compound  space group  functional  result
Sc4Co4Ga  C2/m  DFT-r2SCAN  mean Bader charge on scandium atoms 1.48 e; mean Bader charge on cobalt atoms -1.33 e; mean Bader charge on gallium atoms -0.57 e
BiMgAtO$_{6}$  P312, No. 149  DFT-r2SCAN  mean Bader charge on bismuth atoms 2.13 e; mean Bader charge on magnesium atoms 1.76 e; mean Bader charge on astatine atoms 3.29 e; mean Bader charge on oxygen atoms -1.20 e
Mo2CoB2  P4/mbm  DFT-r2SCAN  mean Bader charge on molybdenum atoms 0.84 e; mean Bader charge on cobalt atoms -0.03 e; mean Bader charge on boron atoms -0.82 e
PrRe$_{2}$  P6$_{3}$/mmc, No. 194  DFT-r2SCAN  mean Bader charge on praseodymium atoms 1.37 e; mean Bader charge on rhenium atoms -0.68 e
Tb4CoCd  F-43m  DFT-r2SCAN  mean Bader charge on terbium atoms 0.87 e; mean Bader charge on cobalt atoms -2.07 e; mean Bader charge on cadmium atoms -1.30 e
SrPtZn$_{2}$Sn  Imm2, No. 44  DFT-r2SCAN  mean Bader charge on strontium atoms 1.42 e; mean Bader charge on platinum atoms -1.39 e; mean Bader charge on zinc atoms -0.03 e; mean Bader charge on tin atoms 0.03 e
NaAgPdF$_{6}$  P$\bar{3}$1c, No. 163  DFT-r2SCAN  mean Bader charge on sodium atoms 0.91 e; mean Bader charge on silver atoms 0.98 e; mean Bader charge on palladium atoms 1.82 e; mean Bader charge on fluorine atoms -0.62 e
Sr2Mg16Ag  R3m  DFT-r2SCAN  mean Bader charge on strontium atoms 1.29 e; mean Bader charge on silver atoms -1.91 e
C$_{9}$H$_{10}$N$_{3}$O$_{9}$Sm  P$\bar{1}$, No. 2  r2SCAN+rVV10  mean Bader charge on samarium atoms 2.34 e; mean Bader charge on carbon atoms 0.68 e; mean Bader charge on oxygen atoms -1.28 e; mean Bader charge on nitrogen atoms -0.53 e; mean Bader charge on hydrogen atoms 0.47 e
Mg$_{3}$Pt$_{2}$In  Cmmm, No. 65  DFT-r2SCAN  mean Bader charge on magnesium atoms 1.58 e; mean Bader charge on platinum atoms -2.07 e; mean Bader charge on indium atoms -0.59 e
LaTaCo  P4/nmm  DFT-r2SCAN  mean Bader charge on lanthanum atoms 0.99 e; mean Bader charge on tantalum atoms 0.70 e; mean Bader charge on cobalt atoms -1.70 e
La$_{2}$Rh$_{4}$BiSb$_{3}$  P$\bar{4}$m2, No. 115  DFT-r2SCAN  mean Bader charge on lanthanum atoms 1.60 e; mean Bader charge on rhodium atoms -0.81 e; mean Bader charge on bismuth atoms 0.16 e; mean Bader charge on antimony atoms -0.04 e